Simulation summary

ZrHTeI in R3m by r2SCAN+rVV10 -> shear modulus 23.4 GPa, tensile modulus 57.8 GPa, negative ratio of transverse to axial strain 0.24, mass density 6.26 g/cm³, incompressibility K 30.6 GPa, AU 3.5